Calculations on the (11-20) surface of Sc4Pt3Ga (R-3m) (d_slab = 9.3 Å) with r²SCAN yield a mean distance to the nearest neighbour of 2.726 Å, a distance between the film's outermost nuclei of 7.309 Å and a shortest distance between two atoms of 2.611 Å.
With r²SCAN, we obtain for the (110) surface of Ta3Ru2Al (P4/mmm) (d_slab = 6.3 Å) a mean distance to the nearest neighbour of 2.647 Å, a distance between the film's outermost nuclei of 4.732 Å and a shortest distance between two atoms of 2.564 Å.